DFT (PBEsol) gives a nanosheet of MoW$_{3}$Te$_{8}$ (remark: doubtful: the cell and its end members may not have kept one structure) an energy of mixing from MoTe2 and WTe2 as such sheets of -0.833 meV/atom. rSCAN gives a nanosheet of Mo$_{3}$WTe$_{8}$ (remark: doubtful: it includes the strain energy of another functional's geometry) an energy of mixing from MoTe2 and WTe2 as such sheets of -1.250 meV/atom.